DFT results

α-TeO2, Ce_Te defect; DFT-HSE06 (remark: this charge state isn't settled); distance between Ce and its nearest neighbor O in the +3 charge state 2.16 Å; Ce off-site displacement, q = +3 0.93 Å; distance between Ce and its nearest neighbor O in the 0 charge state 2.10 Å; Ce off-site displacement, q = 0 0.28 Å; distance between Ce and its nearest neighbor O in the -1 charge state 2.29 Å; Ce off-site displacement, q = -1 0.49 Å